Computed values

When the (110) surface plane of TiMnIrZn (F-43m) (4.2 Å thick film) is calculated with mBEEF (remark: doubtful), the work function is 4.2 eV.
When Ir substituting for Lu in LuTaO4 (P2/c) (1 in 4) is calculated with CAM-B3LYP, the calculated widest gap near the Fermi level is 6.717 eV and the calculated gap between filled and empty levels is 6.717 eV.
When a 2D slab of MoSeTe (P6<sub>3</sub>mc) (1 layer thick) is calculated with r²SCAN+D3(BJ) (remark: doubtful), the ionization potential is 4.9 eV.
When La<sub>3</sub>RhAl<sub>3</sub>Ge<sub>2</sub> (P31m) is calculated with vdW-DF2, the density of states within about 0.4 eV of the Fermi level is 0.454 states/eV per atom.
As measured, SnS2 (P-3m1) has an ionisation energy of 6.44 eV (single crystal, 300 K, slight surface contamination, possible band bending, XPS). When a 2D slab of tin disulfide (R-3m) (3-layer-thick film) is calculated with LDA, the ionization potential is 7.0 eV.
We ran r²SCAN+D4 on the neutral N vacancy (site 3 of 8) in In<sub>4</sub>GaAl<sub>3</sub>N<sub>8</sub> (Cm) (32 atoms per supercell, pure elements as reference) and found that its formation energy is 4.4 eV.
When the neutral Ir vacancy in D019 WIr<sub>3</sub> (P6<sub>3</sub>/mmc) (cell size N<sub>atoms</sub> = 24) is calculated with PBEsol, the density of states within about 0.4 eV of the Fermi level is 0.559 states/eV per atom.
We ran r²SCAN on the (001) surface of Fe2Pd8Sb (C2/m) (11.8 Å film) and found that its work function is 4.4 eV.
When a slab cut parallel to the (110) plane of TiRhAs (approximately 8 Å thick, indexed in the unit cell of the ordered structure) is calculated with HSE03, the calculated band gap is 0.4 eV.
When a Zr atom occupying an Y lattice site in Y<sub>2</sub>CrAgC (P4/mmm) (1/12 substitution) is calculated with r²SCAN+rVV10, the substitution energy is 0.3 eV.
When a neutral Li-on-Al antisite in LiZn<sub>2</sub>AlO<sub>4</sub> (I-42m) (cell size N<sub>atoms</sub> = 40) is calculated with PBEsol, the net spin moment of the cell is 1.994 μB and the largest spin moment on one atom is 0.239 μB.
When BeZnMg6S8 (Amm2) is calculated with PET-OMat-S+D3(BJ) (machine-learned potential), the shear modulus (Hill average) is 23.06 GPa, the Young's modulus (Hill average) is 61.92 GPa, the highest zone-centre vibration of the computed cell is 491.6 cm⁻¹, the energy of mixing from BeMg3S4 and ZnMg3S4 in the I-42m structure is 5.190 meV/atom, the Poisson's ratio (Hill average) is 0.342 and the longitudinal speed of sound in a polycrystal is 6.347 km/s.
When the (010) surface plane of KLiCu<sub>2</sub>Cl<sub>4</sub> (I222) (11.0 Å thick film) is calculated with HSE06, the calculated smallest direct gap is 4.103 eV.
When a Pb atom occupying a Tl lattice site in KTlTe<sub>2</sub> (I4/mcm) (1/8 substitution) is calculated with HSE06 (remark: doubtful), the net spin moment of the cell is 1 μB.
When LaRhSn<sub>3</sub> (I4mm) is calculated with r²SCAN, the volume is 25 Å³ per atom.
We ran r²SCAN+rVV10 on a Sb atom occupying a Hg lattice site in HgGaAlS<sub>3</sub>Se (P1) (1/5 substitution) and found that its net spin moment of the cell is 1 μB and its largest spin moment on one atom is 0.306 μB.
When the (10-10) surface plane of CaPd<sub>4</sub>Ga<sub>2</sub>Al (R-3m) (3.7 Å thick film) is calculated with PBEsol, the surface energy is 1.3 J/m².
When CsRbCa2H6 (Fm-3m) is calculated with r²SCAN-L, the formation energy is -0.5 eV per atom.
When a Cl atom occupying an O lattice site in K<sub>3</sub>WO<sub>3</sub>F<sub>3</sub> (R3) (1/9 substitution) is calculated with RS-DDH, the calculated gap between filled and empty levels is 4.989 eV and the net spin moment of the cell is 1 μB.
When NbMo<sub>6</sub> (R-3m) is calculated with PBEsol, the volume is 16 Å³ per atom.
We ran r²SCAN on the (110) surface plane of CoCuAl<sub>2</sub> (Fm-3m) (10.2 Å thick film) and found that its work function is 4.8 eV.
When URuGa (P-62m) is calculated with LDA, the density of states within about 0.2 eV of the Fermi level is 1.891 states/eV per atom, the spin polarisation near the Fermi level is 47.34 % and the largest spin moment on one atom is 1.124 μB.
When La<sub>4</sub>FeOsRh<sub>2</sub>Si<sub>8</sub> (Cm) is calculated with r²SCAN, the volume is 19 Å³ per atom.
When a 2D slab of CdSbI (P2<sub>1</sub>/m) (2-layer-thick film) is calculated with rVV10, the mean distance to the nearest neighbour is 2.856 Å, the height between the outermost atoms is 19.05 Å and the mean spacing of the layers is 10.71 Å.